Al on the Si site (Al_{Si}) (site 3 of 5) in ordered Si2.5Ge1.5C (Cm, monoclinic) (1 in 15) was studied in DFT (PBE), where its DOS within ~0.4 eV of E_F equals 0.159 states/eV per atom.

Within PBE+rVV10L, ScZr4AlN2 (P-6m2) is found to have a DOS within ~0.4 eV of E_F of 0.681 states/eV per atom.

Fe12SnPbBi2 (P-6m2, hexagonal) was studied in r2SCAN meta-GGA, where its DOS within ~0.4 eV of E_F equals 0.476 states/eV per atom, its electron spin polarization in an energy window around E_F equals -29.92 % and its largest single-site spin moment (m_max) equals 2.698 Bohr magnetons.

Within PW91, Sc on the Hf site (Sc_{Hf}) (site 2 of 3) in Hf6ZrC7 (R-3m, rhombohedral) (16.7% Sc) is found to have a DOS within ~0.4 eV of E_F of 0.226 states/eV per atom.

Within revPBE, Se on the As site (Se_{As}) in Ga4AsBi3 (Amm2, orthorhombic) (1 in 4) is found to have a DOS within ~0.4 eV of E_F of 0.154 states/eV per atom.

Within DFT (PBE), Ga3BP3Sb (P3m1, trigonal) is found to have a DOS within ~0.4 eV of E_F of 0.131 states/eV per atom.

Within DFT (PBEsol), Al substituting for Si (site 5 of 5) in Ti8Si7Ge (P2/m) (1 in 14) is found to have a DOS within ~0.4 eV of E_F of 0.599 states/eV per atom.

Within vdW-DF-cx, Hf on the Nb site (Hf_{Nb}) in TaNb2CN2 (Immm, orthorhombic) (25% Hf) is found to have a DOS within ~0.4 eV of E_F of 0.376 states/eV per atom.

O on the N site (O_{N}) (next to 2 Hf and 4 Zr) in ordered Hf0.8Zr0.2N (I4/mmm, tetragonal) (10% O) was studied in DFT-LDA, where its DOS within ~0.4 eV of E_F equals 0.313 states/eV per atom.

Within DFT-LDA, Sb on the Se site (Sb_{Se}) in Cu2OSe (C2, monoclinic) (1 in 8) is found to have a DOS within ~0.4 eV of E_F of 0.383 states/eV per atom.

Within DFT (PBE), Nb on the Mo site (Nb_{Mo}) (site 1 of 2) in MoSiC2 (P3m1, trigonal) (1 in 8) is found to have a DOS within ~0.4 eV of E_F of 0.372 states/eV per atom.

Within DFT-LDA, Ta2Mo3C5 (P-6m2, hexagonal) is found to have a DOS within ~0.4 eV of E_F of 0.405 states/eV per atom.

Neutral antisite Ge on the In sublattice (Ge_{In}) in a sheet of GeIn2Te4 (28-atom cell) was studied in DFT (PBEsol), where its DOS within ~0.4 eV of E_F equals 0.331 states/eV per atom.

A neutral vacancy on the C sublattice (V_{C}) (site 4 of 6) in NbSiC2 (P3m1, trigonal) (48-atom cell) was studied in r2SCAN meta-GGA, where its DOS within ~0.4 eV of E_F equals 0.322 states/eV per atom.

NbSb2 (C2/m) was studied in DFT (PBE), where its DOS within ~0.4 eV of E_F equals 0.265 states/eV per atom.

CuSn3O4 (P4mm, tetragonal) was studied in DFT-LDA (remark: doubtful), where its DOS within ~0.4 eV of E_F equals 0.199 states/eV per atom.

Within GFN1-xTB (tight binding), Br substituting for Se (3-fold site) in Mo6TlSe8 (R-3) (1 in 16) is found to have a DOS within ~0.4 eV of E_F of 0.756 states/eV per atom.

CoNiSi4 (P4/mmm, tetragonal) was studied in DFT (PBEsol), where its DOS within ~0.4 eV of E_F equals 0.194 states/eV per atom.

In substituting for Sb in Hf6NiSb2 (P31m) (1 in 6) was studied in DFT (PBEsol), where its DOS within ~0.4 eV of E_F equals 0.731 states/eV per atom.

Within DFT-LDA, a neutral Pt-on-Te antisite in PtTe2 (P-3m1) (27-atom cell) is found to have a DOS within ~0.4 eV of E_F of 0.366 states/eV per atom.

Ta on the Mo site (Ta_{Mo}) in α-MoSi2 (I4/mmm, tetragonal) (20% Ta) was studied in SCAN, where its DOS within ~0.4 eV of E_F equals 0.213 states/eV per atom.

Within PBE+D3(BJ), ordered Bi2Se0.5S0.5 (P-3m1, trigonal) is found to have a DOS within ~0.4 eV of E_F of 0.422 states/eV per atom.

Within r2SCAN meta-GGA, a neutral Ga vacancy (site 1 of 4) in Ga4AlAs2Sb3 (R3m) (30-atom cell) is found to have a DOS within ~0.4 eV of E_F of 0.262 states/eV per atom.

rock salt TaC (Fm-3m, cubic) was studied in optB88-vdW, where its DOS within ~0.4 eV of E_F equals 0.313 states/eV per atom.